DFT results

orthorhombic Sc<sub>3</sub>InO [Pmmm, orthorhombic]
functional: DFT-PBEsol
calculated E<sub>g</sub>: 0.00 eV

rhombohedral ordered CdSe<sub>0.6</sub>Te<sub>0.4</sub> [R3m, rhombohedral]
functional: DFT-HSE06
mean atomic volume: 31.4 Å³/atom

tetragonal CaRhAl<sub>5</sub> [P4/mmm, tetragonal]
functional: DFT-HSE06
incompressibility: 86 GPa

SO2 [P21]
functional: HSE06+D3
maximum first-shell O–neighbour separation r<sub>max</sub>: 1.423 angstrom

trigonal PbRu<sub>2</sub>O<sub>6</sub> [P-31m, trigonal]
functional: DFT (LDA)
ΔH<sub>f</sub>: -1.37 eV per atom

tetragonal K<sub>2</sub>CdGeTe<sub>4</sub> [I-4, tetragonal]
functional: rMS-RPBEl
mean atomic volume: 41.0 Å³/atom

CaPb2F6 [Immm]
functional: AM05
mean atomic volume: 15.7 Å³/atom

rhombohedral SrCO<sub>3</sub> (strontium carbonate) [R3m, rhombohedral]
functional: SevenNet-0 (machine-learned potential)
softest optical mode frequency at q = 0 (negative if unstable): 89.51 cm⁻¹

tetragonal ordered In<sub>0.5</sub>Al<sub>0.5</sub>Sb<sub>0.75</sub>As<sub>0.25</sub> [P-4m2, tetragonal]
functional: DFT-HSE06
calculated E<sub>g</sub>: 1.01 eV

cubic IrRhCdAl [F-43m, cubic]
functional: DFT-r2SCAN
softest optical mode frequency at q = 0 (negative if unstable): 158.8 cm⁻¹

tetragonal Sr<sub>2</sub>MgZnN [P4/mmm, tetragonal]
functional: MACE-MPA-0 (machine-learned potential)
mean atomic volume: 24.2 Å³/atom

trigonal NbWSSe<sub>3</sub> [P3m1, trigonal]
functional: rVV10
mean atomic volume: 21.4 Å³/atom